crystal	symmetry	system	method	average volume per atom [Å^3/atom]
AlGa$_{2}$LuO$_{6}$	R3	-	DFT (PBEsol)	10
CoIrSi$_{4}$	R$\bar{3}$m	under 16 GPa	LAK	13
double perovskite Ba$_{2}$MgTeO$_{6}$	-	-	MACE-MPA-0 (machine-learned potential)	14
Hg2MgSTe2	Imm2	-	SevenNet-0 (machine-learned potential)	32
ScInGaN3	C2/m	-	PET-OMat-S (machine-learned potential)	11
Ta$_{3}$ZrSi$_{4}$	Pmm2	-	DFT-LDA	16
AuGaSe2	P3m1	-	PW91	27
In$_{2}$CaSe$_{4}$	I$\bar{4}$2m	-	DFT (PBE)	33